DFT results

zinc-blende cadmium sulfide, Pd(i), optimal growth conditions for doping, Pd at -0.14 eV on a chemical-potential scale where the pure element is 0
functional: r2SCAN with HSE06 band edges
remark: a lower state may be missing; the defect may not keep this charge in a larger cell; an unsure finite-size correction; not checked against measurements
charge-state +3 formation energy (EF at the VB maximum): 0.96 eV